{"compound": "LiBiS2", "space_group": "R-3m", "method": "PBE", "calculated lowest direct band-gap energy E_dir [eV]": 1.407}
{"compound": "GaCu2", "space_group": "I4/mmm", "method": "PBEsol", "wavenumber of the lowest-lying optical phonon at the Brillouin zone centre (negative if imaginary) [1/cm]": 167.8}
{"compound": "TaN", "space_group": "P63mc", "method": "PBEsol", "remark": "doubtful", "average v_F [10⁵ m/s]": 3.218}
{"compound": "CsCl-type MgTl", "experiment": "band gap 0 eV (a metal, no gap)", "method": "PBE", "calculated E_g [eV]": 0.00}
{"compound": "HfZrO4", "space_group": "P-4m2", "system": "+2% isotropic strain within the (001) plane", "method": "PBE", "remark": "without LO-TO splitting", "highest phonon wavenumber at q = 0 (without LO–TO splitting) [1/cm]": 614}
{"compound": "NiCuAl", "space_group": "F-43m", "method": "PET-OMat-S (machine-learned potential)", "C11 [GPa]": 114.1, "C12 [GPa]": 117.8, "C44 [GPa]": -0.27}
{"compound": "Ga4TeSe2S", "space_group": "P3m1", "method": "PBE+D3", "calculated E_g [eV]": 0.41}
{"compound": "YSc3In2N6", "space_group": "Cm", "system": "-1.5% uniaxial strain along [100]", "method": "PBE", "remark": "doubtful", "directionally averaged hole effective mass (harmonic mean) [m₀]": 0.598}